DFT results

Formula & System & Method & Remark & Activation energy Ea referenced to the adsorbed state [eV] & Apparent activation energy relative to the separated reactants [eV] \\
\hline
β-Si3N4(0001) with 6.0 Si-H and 6.0 NH per nm² & reaction Si-H* + HfCp(NMe2)3 → Si-Hf(C5H5)(NMe2)2* + HNMe2 (HfCp(NMe2)3 = (cyclopentadienyl)tris(dimethylamido)hafnium), 1.50 nm² cell & r2SCAN+rVV10 & this method missed its lab check on barriers; a lower path may exist & 1.97 & 1.19 \\